Simulation summary

PBE0 predicts that the silicon–oxygen complex (Si_N–O_i) in beta-silicon nitride (remark: Si_N–O_i can rearrange into a lower defect; the host may rearrange around O_i(-2)) has a binding energy E_b for (Si_N-O_i)[−1] formed from Si_N[+1] + O_i[−2] (positive if bound) of 3.26 eV and a binding energy E_b for (Si_N-O_i)[−3] formed from Si_N[−1] + O_i[−2] (positive if bound) of -0.03 eV.
r2SCAN with HSE06 band edges gives nitrogen-site carbon in triclinic TiCa4N4 (space group P-1) (most favourable growth environment for this defect, position 2i, (x, y, z) = (0.12, 0.17, 0.57)) a defect formation energy at mid-gap of 1.63 eV.
r2SCAN+rVV10 with HSE06 band edges predicts that magnesium-site cobalt in tetragonal Zn2CdMgTe4 (space group I-42m) (remark: further charges may be stable) has a ZPL energy for hole capture by the -1 charge state of 1.62 eV, a lattice relaxation energy for hole capture by the -1 charge state of 0.17 eV, an average phonon energy ⟨ħω⟩ for hole trapping at a defect of charge -1 of 16 meV, a lower-bound Huang-Rhys factor for capture of a hole by the defect with charge -1 of 10.7, a classical hole capture barrier from the configuration coordinate diagram (initial charge -1) of 3.03 eV and an emission maximum assuming radiative hole capture by a center of charge -1 of 1.45 eV.
HSE06 hybrid DFT predicts that Cu migration by the interstitial mechanism in HfO2 (space group Pca21) (polar orthorhombic, charge +1) has an E_mig along [0 0 1] of 1.16 eV.
r2SCAN with HSE06 band edges predicts that V on Cu's site in SrCuSF (space group P4/nmm) (remark: further charges may be stable) has a trap level E_t − E_v (+2/+1) of 0.62 eV, a trap depth E_c − E_t (+2/+1) of 2.25 eV, a trap level E_t − E_v (+1/0) of 1.80 eV, a trap depth E_c − E_t (+1/0) of 1.07 eV, a trap level E_t − E_v (0/−1) of 2.28 eV and a trap depth E_c − E_t (0/−1) of 0.59 eV.
HSE06 hybrid DFT predicts that the (010) monoclinic KDy(SO4)2·H2O surface (space group P2_1/c) (OH-terminated, with OH and O beneath, from the bulk band edges) (remark: 4f levels left out) has an EA of 1.2 eV.
r2SCAN with HSE06 band edges predicts that oxygen-site chlorine in monoclinic indium disilicate (In2Si2O7) (space group C2/m) (Wyckoff 2c, x = 0, y = 0, z = 0.5, in the chemical potential limit that most favors the defect) (remark: further charges may be stable) has a defect formation energy at mid-gap of 1.57 eV.
r2SCAN meta-GGA gives the (001) monoclinic Ni4NbP16 surface (space group C2/c) (terminated by half a layer of Nb, with P beneath) an E_vac − E_F of 4.3 eV.